Calculated properties

| Formula | Symmetry | Method | Result |
|---|---|---|---|
| Zr2AgIn | I4/mmm | r²SCAN | shear modulus 47.9 GPa; Young's modulus 124 GPa; Poisson ratio 0.29; density 8.00 g/cm³; hydrostatic bulk modulus 97.5 GPa; universal anisotropy index 1.1 |
| FeCoP4O12 | C2/c | r²SCAN+U | bulk modulus 66 GPa |
| In4Rh | P4/mmm | r²SCAN | width of hyperbolic range 0.00 eV; mean interband ε2 from 800 to 2500 nm 32 |
| AlIr2Mg3 | Fd-3m | r²SCAN | unscreened plasma energy of free electrons 3.22 eV; lowest plasmon 19.15 eV; sunlight absorbed by an opaque piece 44 %; daylight through a 10 nm film 24 %; mean interband ε2 from 800 to 2500 nm 32 |